Simulation summary

At the PBEsol level, Ca₄SeTe₃ in Cmmm shows a calculated direct band gap of 1.337 eV.

At the sX-LDA level, SrHOCl in P6₃mc (+2.25% biaxial strain parallel to (11-20)) shows a calculated direct band gap of 5.844 eV.

At the LDA level, K2NiF4-type calcium orthogermanate shows a calculated direct band gap of 3.948 eV.

According to GW (G0W0 from r2SCAN), C₄H₃F₂N in Pbca (at 1 GPa) has a calculated direct band gap of 6.036 eV.

According to r2SCAN, PtBaP₆ in C2/m has a calculated direct band gap of 0.953 eV.

According to mBJ, Hf₂SnBa₃O₉ in P4/mmm (at 1.5 GPa) has a calculated direct band gap of 4.513 eV.

According to evGW0@PBEsol, La2In2O4I3Br in I4mm has a calculated direct band gap of 1.736 eV.

According to HSE06, Ti₂In₂O₇ in C2/m (-1% biaxial strain parallel to (001)) has a calculated direct band gap of 4.947 eV, a strain-induced change in total energy of 2.225 meV atom⁻¹ and a ⟨σ_∥⟩ (tension positive) of -2.278 GPa.

At the evGW0@r2SCAN level, Hg₂Cs₂Br₂I₃Cl in Pm (+0.8% strain applied along the [001] axis) shows a calculated direct band gap of 4.331 eV.

According to HSE06, La3SeO3 in R-3 (on the lattice of La3SO3) has a calculated direct band gap of 1.016 eV.

At the HSE06+D3(BJ) level, As₂S₂Se in R3m shows a calculated direct band gap of 1.028 eV and a harmonic average of the effective mass of holes over crystal directions of 0.492 m_e.

According to HSE06, Al₂GaAs₃ in P3m1 (+1.2% biaxial strain parallel to (0001)) has a calculated direct band gap of 1.850 eV, a harmonic average of the effective mass of holes over crystal directions of 0.239 m_e, a strain-induced change in total energy of 3.185 meV atom⁻¹ and a ⟨σ_∥⟩ (tension positive) of 2.025 GPa.